Calculated properties

We ran RPBE//rev-vdW-DF2 on the reaction N2H4* → 2 NH2* on Ru(0001) precovered with 0.6 cymene per nm² (1.59 nm² cell, cymene: p-cymene) (remark: any barrier to entering the layer is left out) and found that its energy of the transition state relative to the gas-phase reactant is -0.19 eV. When the bond-breaking step MoBr4* → MoBr3* + Br* on iodine-precovered molybdenum (110), 5.3 I nm⁻² (1.12 nm² surface supercell) is calculated with rev-vdW-DF2 (remark: this method missed its lab check on clean surfaces' barriers; the barrier may be too high, as the path starts above the reactants' lowest state; the layer rearranges into a higher form than its reference, and a lower one may exist; the barrier may be too low, as DFT didn't follow the whole path), the energy of the transition state relative to the gas-phase reactant is -1.95 eV. When the reaction AlH2(iPr-amd)* → AlH(iPr-amd)* + H* on Al-terminated θ-CuAl2(001) (iPr-amd: N,N'-diisopropylacetamidinate) is calculated with RPBE//rev-vdW-DF2 (remark: the top lies below the separated reactants or products), the energy of the transition state relative to the gas-phase reactant is -0.34 eV. We ran r²SCAN+rVV10//rev-vdW-DF2 on the surface reaction SiH2I2(ad) → SiHI2(ad) + H(ad) on the Si termination of tetragonal MoSi2(112) in the presence of preadsorbed Si (16.9 atoms per nm²) (1.24 nm² surface supercell) (remark: the same calculation in rev-vdW-DF2 missed its lab check on clean surfaces' barriers; the layer has a lower arrangement that the search missed; the surface itself rearranges; counts from the reactant's rearranged layer; a lower path, on which other bonds change too, may exist) and found that its energy of the transition state relative to the gas-phase reactant is -0.31 eV.